According to DFT (r2SCAN), CaPtMnSi₂ (I-4m2, tetragonal) has an a-axis lattice constant of 4.104 angstrom, a unit-cell parameter c of 10.24 angstrom, a mass per unit volume of 6.670 g/cm^3 and an average nearest-neighbor distance of 2.576 angstrom.
At the r2SCAN+D3(BJ) level, GaBNAs (P-6m2, hexagonal) shows an a-axis lattice constant of 3.276 angstrom, a mass per unit volume of 4.383 g/cm^3, an average nearest-neighbor distance of 1.891 angstrom, a shortest B–neighbor distance in the first coordination shell of 1.891 angstrom and a maximum first-shell B–neighbour separation r_max of 1.891 angstrom.
According to DFT (r2SCAN), AlBNP (P3m1, trigonal) ((0001) biaxial strain, ε = +1.5%) has an a-axis lattice constant of 3.205 angstrom, a unit-cell parameter c of 5.282 angstrom, a mass per unit volume of 2.925 g/cm^3, an average nearest-neighbor distance of 1.783 angstrom, a shortest P–neighbor distance in the first coordination shell of 1.996 angstrom and a maximum first-shell P–neighbour separation r_max of 1.996 angstrom.
At the DFT (r2SCAN) level, MgCu₂In₂S₅ (Cm, monoclinic) ((010) biaxial strain, ε = +3%) shows an a-axis lattice constant of 21.11 angstrom, a lattice constant b of 3.868 angstrom, a unit-cell parameter c of 5.676 angstrom, a mass per unit volume of 4.026 g/cm^3, an average nearest-neighbor distance of 2.387 angstrom and a shortest In–neighbor distance in the first coordination shell of 2.478 angstrom.